Simulation summary

With DFT (r2SCAN), we obtain for a Sn-for-In substitution (Sn_In) in Sc3Rh2In3 in P-62m, no. 189 (1 in 9) an electronic DOS in a window of about ±0.4 eV centered on the Fermi energy of 0.574 states/eV per atom.